Computed values

Task: estimate the DFT (r2SCAN) result for Ag3PS4 [#31].
Answer: high-frequency relative permittivity 6.43, lowest optical phonon frequency at Γ 24 cm⁻¹ and highest phonon frequency at Γ with the non-analytical term correction 539 cm⁻¹

Task: estimate the HSE06, on the structure from r²SCAN+U result for triclinic NiV2O6.
Answer: high-frequency relative permittivity 5.03